Calculated properties

Nb5Ge3 in I4/mcm, at 5 GPa
functional: BEEF-vdW
calculated band gap E<sub>g</sub>: 0.00 eV
observed: Nb5Ge3 (I4/mcm) at ambient pressure: band gap 0 eV (a metal, no gap)